First-principles data

At the LDA level, Cu$_{2}$ZnSnO$_{4}$ (space group P-3m1, No. 164) (pressurized to 8 GPa) shows a V/N of 12 Å³/atom.

Measurements on SiO2 (amorphous) find an electron mass of 0.5 m_e (film, tunnelling effective mass, thermally grown thin oxide, Fowler-Nordheim tunnelling). At the PBEsol level, SiO$_{2}$ (space group P1, No. 1) (biaxially strained by +2% in the (001) plane) shows a CBM effective mass of 0.58 m₀.

At the PET-OMAD-S (machine-learned potential) level, Mg2Al5 (space group C2/m) (remark: without LO-TO splitting) shows a highest phonon wavenumber at q = 0 (without LO–TO splitting) of 296 cm-1.

According to RPBE, BaSrV$_{2}$S$_{6}$ (space group P-6m2, No. 187) has a magnetization M of 0.2 μB per atom.

At the PET-OMAD-S (machine-learned potential) level, YSc$_{2}$InN$_{4}$ (space group Pmm2, No. 25) shows a Hill shear modulus of 117.1 GPa, a modulus of elasticity (Hill average) of 288.9 GPa, a polycrystalline Poisson's ratio ν (Hill average) of 0.233, a polycrystalline longitudinal sound velocity of 7.554 km/s, an aggregate shear-wave velocity V$_{S}$ of 4.456 km/s and a θ$_{D}$ from the mean sound velocity of 636.7 K.

According to PBEsol, BaBr2 (space group Fm-3m) (on the lattice of BaCl2) (remark: without LO-TO splitting) has a highest phonon wavenumber at q = 0 (without LO–TO splitting) of 137 cm-1.

According to r²SCAN, Fe$_{3}$Ni$_{5}$Pt$_{8}$ (space group Amm2, No. 38) has a calculated band-gap energy of 0.0 eV.

At the PBEsol level, a freestanding sheet of InSbSe$_{3}$ shows a mean nearest-neighbour distance of 2.751 angstrom, a vertical distance between the top and bottom atoms of 6.525 angstrom, an a-axis lattice constant of 3.980 angstrom and a ⟨d$_{NN}$⟩ (In site, 6-fold coordination) of 2.785 angstrom.